First-principles data

[DFT-HSE06] orthorhombic Mg₃S₂Se [Immm, orthorhombic]: volume = 18 Å³/atom
[rev-vdW-DF2] monoclinic Hf₃ZrS₄Te₄ [Pm, monoclinic], isolated sheet, 1 layer: formation energy = -1.2 eV/atom
[DFT-HSE06] SrRuGe3 [P63/mmc]: theoretical band gap = 0.0 eV
[r2SCAN+SOC] Ti3Sn [Pm-3m]: density of states within about 0.4 eV of the Fermi level = 1.343 states/eV per atom
[DFT-r2SCAN] rhombohedral Pd₁₂CuSn₆ [R-3, rhombohedral], neutral tin vacancy, 38-atom cell, from the pure elements: formation energy = 2.3 eV
[DFT-r2SCAN] tetragonal Nb₂MoZn [P4/mmm, tetragonal], copper dopant on a zinc site, 10% Cu: lattice constant a = 3.280 Å, lattice constant c = 6.077 Å, mean distance from the doped site to its 14 nearest neighbours = 2.949 Å, change in volume per atom = -0.284 %
[DFT-r2SCAN] ZrGa2Al [I-4m2], (100) surface, 3.9 Å film: surface energy = 1.7 J/m2
[MACE-MPA-0 (machine-learned potential)] RuCoCuAl [F-43m], (110) surface, 8.2 Å film: surface energy = 1.8 J/m2
[DFT-HSE06] orthorhombic Ti₂NbSn [Ama2, orthorhombic], neutral titanium vacancy (site 1 of 2), 32-atom cell: density of states within about 0.4 eV of the Fermi level = 0.891 states/eV per atom
[DFT-r2SCAN] orthorhombic NiCu₅ [Amm2, orthorhombic], (0 1 0) slab, 5.0 Å film: work function = 4.3 eV
[DFT-HSE06] NbGa [I41/amd], (101) surface, 10.7 Å film (remark: doubtful: it includes the strain energy of another functional's geometry): surface energy = 2.5 J/m2
[DFT-r2SCAN] fergusonite lanthanum niobate, (1 1 0) slab, 14.6 Å film: ionization potential = 5.3 eV
[DFT-r2SCAN] cubic NbRhSb [F-43m, cubic], (1 1 0) slab, 10.9 Å film: mean distance to the nearest neighbour = 2.596 Å, distance between the film's outermost nuclei = 9.137 Å, shortest distance between two atoms = 2.461 Å
[MACE-MPA-0+D3(BJ) (machine-learned potential)] rhombohedral HfSeH₂ [R-3m, rhombohedral]: elastic constant C44 = 19.28 GPa, Poisson's ratio (Hill average) = 0.228
[HISS+SOC] La2Pd2Cu [Immm]: theoretical band gap = 0.0 eV
[DFT-HSE06] tetragonal Sc₂NiAl₈ [P4/mmm, tetragonal], neutral nickel on the scandium site, 44-atom cell, from the pure elements (remark: doubtful: it includes the strain energy of another functional's geometry): formation energy = 1.8 eV
[BEEF-vdW] tetragonal ScAlGe [P4/nmm, tetragonal] (remark: doubtful: it includes the strain energy of another functional's geometry): formation energy = -0.5 eV/atom
[MACE-MPA-0 (machine-learned potential)] trigonal AlGaSi₂O₆ [P31m, trigonal]: shear modulus (Hill average) = 72.78 GPa, Young's modulus (Hill average) = 187.0 GPa, highest zone-centre vibration of the computed cell = 769.4 cm⁻¹, energy of mixing from GaSiO3 and AlSiO3 in the P-31m structure = -23.84 meV/atom, Poisson's ratio (Hill average) = 0.285, longitudinal speed of sound in a polycrystal = 8.247 km/s
[HISS] normal spinel nickel aluminate, zinc dopant on an aluminum site, 1 in 16: net spin moment of the cell = 17 μB, largest spin moment on one atom = 1.947 μB
[DFT-HSE06] tetragonal MgTaPt₂ [P4/mmm, tetragonal], (1 1 0) slab, 12.1 Å film: work function = 4.5 eV
[MACE-MPA-0 (machine-learned potential)] trigonal CaH₁₂O₆Cl₂ [P321, trigonal], sulfur dopant on an oxygen site (3-fold site), 1 in 12: substitution energy = 3.6 eV
[MACE-MPA-0 (machine-learned potential)] Mn2Cr3AlSe8 [R-3m]: volume = 22 Å³/atom
[TM] tetragonal PdCu₂ [I4/mmm, tetragonal], (0 0 1) slab, 4.5 Å film: density of states within about 0.2 eV of the Fermi level = 0.442 states/eV per atom
[DFT-PBEsol] PdSeI2 [P-1]: volume = 28 Å³/atom
[WC] L12 triiron aluminide [Pm-3m, cubic], palladium dopant on an iron site, 16.7% Pd: density of states within about 0.4 eV of the Fermi level = 0.701 states/eV per atom, spin polarisation near the Fermi level = -45.10 %, net spin moment of the cell = 11.74 μB, largest spin moment on one atom = 2.455 μB
[DFT-r2SCAN] Ca2SnO4 [Imma], In substituting for Sn, 1 in 4 (remark: doubtful: the moment doesn't fit the electron count, so bands are partly filled on this k-mesh): net spin moment of the cell = 0.889 μB, largest spin moment on one atom = 0.154 μB
[r2SCAN+SOC] hexagonal ScAuIn [P-6m2, hexagonal]: density of states within about 0.2 eV of the Fermi level = 0.721 states/eV per atom, mean Fermi velocity = 4.324 10⁵ m/s
[DFT (LDA)] cubic CuTeSe [P2₁3, cubic]: density of states within about 0.4 eV of the Fermi level = 0.620 states/eV per atom
[DFT-HSE06] AuCu I, silicon dopant on a copper site, 1 in 16: substitution energy = 0.5 eV
[DFT-PBEsol] Fe3Si [P63/mmc], In substituting for Si, 16.7% In: lattice constant a = 5.017 Å, lattice constant c = 4.111 Å, mean distance from the doped site to its 12 nearest neighbours = 2.589 Å, change in volume per atom = 6.005 %
[DFT-PBEsol] Cu2HgGeS3Te [Cm], (010) surface, 11.9 Å film: electron affinity = 4.8 eV
[DFT-PBEsol] InSnSb [P3m1], (11-20) surface, 8.6 Å film (remark: doubtful): density of states within about 0.2 eV of the Fermi level = 0.304 states/eV per atom